Computed values

| Crystal | Symmetry | Method | max. thickness-shear k² [%] | Thin-film piezo coefficient e31f (max.) [C m⁻²] | Maximum energy harvesting figure of merit [GPa] |
|---|---|---|---|---|---|
| stannite Cu2FeSnS4 | - | r2SCAN and PBEsol+U | 0.1 | 0.10 | 0.1 |
| K6MnTe4 | P6_3mc, No. 186 | r2SCAN+rVV10 and HSE06 | 15.4 | 0.43 | 2.6 |
| MgZn2WN4 | I-42m, No. 121 | DFT (r2SCAN) | 1.5 | 0.52 | 2.4 |
| CuCo4InSe8 | F-43m, No. 216 | DFT (r2SCAN) | 0.5 | 0.21 | 0.28 |
| CaZn2Ti2O7 | Imm2, No. 44 | DFT (r2SCAN) | 8.7 | 0.88 | 6.9 |
| Mn2CrTaO6 | R3, No. 146 | r2SCAN+U and HSE06 | 3.6 | 1.10 | 4.9 |
| SrLaAsS | R3m, No. 160 | r2SCAN+rVV10 and r2SCAN | 0.5 | 0.18 | 0.19 |
| La3AlCrS7 | P2_1, No. 4 | r2SCAN and PBEsol+U | 8.8 | 1.11 | 5.3 |
| CoV5O12 | P1, No. 1 | r2SCAN+U and HSE06 | 2.6 | 0.42 | 1.4 |
| CaCoRuO6 | P312, No. 149 | PBEsol+U | 3.1 | 0.90 | 3.6 |
| La3FeGaS7 | P6_3, No. 173 | r2SCAN and HSE06 | 20.1 | 1.47 | 9.3 |
| Li2BeSiO4 | C2221 | DFT (r2SCAN) | 0.6 | 0.20 | 0.62 |
| LiMoP2O7 | P2_1, No. 4 | r2SCAN+U and HSE06 | 0.6 | 0.21 | 0.93 |
| BiB2O4F | P3_2, No. 145 | DFT (r2SCAN) | 2.8 | 0.29 | 0.6 |
| PdSeS | P2_12_12_1, No. 19 | r2SCAN+rVV10 and r2SCAN | 0.0 | 0.03 | 0.01 |
| Na6PbO5 | I4mm, No. 107 | DFT (r2SCAN) | 1.1 | 0.15 | 0.3 |
| Hg2CdZnS4 | I-42m, No. 121 | DFT (r2SCAN) | 7.3 | 0.59 | 2.6 |
| EuIr2P2 | P3_221, No. 154 | r2SCAN and PBEsol+U | 6.2 | 1.77 | 8.0 |
| K2SrCdSb2 | Pmc2_1, No. 26 | r2SCAN+rVV10 and r2SCAN | 6.4 | 0.51 | 2.0 |
| SrZnMnF6 | P312, No. 149 | r2SCAN+U and HSE06 | 0.3 | 0.11 | 0.2 |
| K2FeP2O7 | P-42_1m, No. 113 | r2SCAN+U and HSE06 | 0.6 | 0.15 | 0.54 |
| BN | F-43m, No. 216 | DFT (r2SCAN) | 3.1 | 0.97 | 15.2 |
| Ga2SeS2 | I4_1md, No. 109 | r2SCAN+rVV10 and r2SCAN | 0.6 | 0.14 | 0.35 |
| MgZn3S4 | I-42m, No. 121 | DFT (r2SCAN) | 1.1 | 0.19 | 0.49 |
| tetragonal Lu2Ge2O7 | - | DFT (r2SCAN) | 0.1 | 0.11 | 0.1 |
| Zn4V2O9 | P2_1, No. 4 | DFT (r2SCAN) | 3.0 | 0.55 | 2.4 |
| CuGaAl4Se8 | P-42m, No. 111 | DFT (r2SCAN) | 0.2 | 0.08 | 0.08 |
| MgCdTe2 | P3m1, No. 156 | r2SCAN+rVV10 and r2SCAN | 1.5 | 0.19 | 0.5 |
| Cd3ZnSe4 | P-43m, No. 215 | r2SCAN+rVV10 and r2SCAN | 1.6 | 0.21 | 0.5 |
| LuCuS2 | P3m1, No. 156 | DFT (r2SCAN) | 1.7 | 0.36 | 0.95 |
| RbGe3TaO9 | P-6c2, No. 188 | DFT (r2SCAN) | 0.0 | 0.02 | 0.01 |
| MnInCr2O6 | P1, No. 1 | r2SCAN+U and HSE06 | 4.4 | 0.89 | 7.5 |